## InGaZnO4 (amorphous, low density, 5.53 g/cm³), O atom (bonded to 2 In, 1 Ga and 1 Zn at 1.81 to 2.37 Å), defect-free, quenched sample 8
LAK on r2SCAN geometries results
remark: such values missed their lab check; a learned potential made the glass
¹⁷O quadrupole coupling constant (C_Q): 2.31 MHz